Calculated properties

an O vacancy near the interface of Al2O3 on Ga-terminated GaAs(001), 0.1 Å into the amorphous Al2O3 from interface 1, the upper cation-terminated (001) face of GaAs against Al2O3; r²SCAN (remark: one site in one model; one charge is only metastable; the glass itself may hold the carrier; includes a wider rearrangement of the stack; the same calculation in HSE06 missed its lab check); E<sub>t</sub> − E<sub>v</sub> (0/-1), GaAs: 1.64 eV; E<sub>t</sub> − E<sub>v</sub> (0/-2), GaAs: 1.42 eV